Simulation summary

Calculations on orthorhombic Cs₂AgInBr₃Cl₃ (space group Fmm2) with PET-OMat-S+D3(BJ) (machine-learned potential) (remark: doubtful: the cell and its end members may not have kept one structure) yield a ΔE_mix vs. Fm3̄m Cs₂AgInCl₆ and Fm3̄m Cs₂AgInBr₆ of 5.326 meV atom⁻¹.